## tetragonal Ir2CuO6 (P42/mnm, #136), (100) face, thickness t = 8.9 Å
r²SCAN results
electron work function: 6.77 eV

## rock-salt tantalum carbide (Fm-3m, #225), palladium substituting for tantalum (PdTa), 1 in every 16 substituted
HSE06 results
remark: doubtful
energy of substitution: 5.47 eV

## CdHg3Te4 (I-42m)
r²SCAN results
unit-cell parameter a: 6.572 Å
c-axis lattice parameter: 13.15 Å

## cubic Cs2NaTiBr6 (Fm-3m, #225), (110) face, thickness t = 7.7 Å
LDA results
electron work function: 4.01 eV

## orthorhombic Zr3Pt4Si4 (Immm, #71), neutral platinum interstitial (Pt_i), pure-element reservoirs, 33-atom supercell
HSE06 results
remark: doubtful: it includes the strain energy of another functional's geometry
E_form: 2.23 eV

## monoclinic At2Br (C2, #5), sheet, 1-layer-thick film
HSE06+D3(BJ) results
calculated electronic band gap: 1.89 eV

## rhombohedral NiHgF6 (R-3, #148), gallium substituting for mercury (GaHg), 1 in every 4 substituted
rMGGAC results
calculated width of the largest electronic gap close to E_F: 0.677 eV
calculated energy gap between occupied and unoccupied states: 0.000 eV

## monoclinic In5Ga3As5Sb3 (Cm, #8), neutral indium interstitial (In_i), pure-element reservoirs, 48-atom supercell
SCAN+rVV10 results
remark: doubtful: it includes the strain energy of another functional's geometry
E_form: 1.82 eV